{"formula": "baddeleyite-type hafnium oxide", "case": "Au at the Hf position, M_tot = 1 μ_B at q = -2, M_tot = 0 μ_B at q = -3", "xc": "DD-r2SCAN", "remark": "it has rearranged away from the named sites", "ΔQ in the one-dimensional configuration coordinate diagram (-2/-3) [amu^½ Å]": 13.47, "maximum ionic displacement between the -2 and -3 charge states [angstrom]": 0.89}